Simulation summary

* CuPt-ordered In0.5Ga0.5As (R3m, No. 160): RPBE (remark: doubtful: it includes the strain energy of another functional's geometry) energy relative to the P3m1 structure -10.39 meV/atom
* In2Pb3O6 (I4/mmm, No. 139): AM05 hole mass (harmonic mean over directions) 1.254 m_e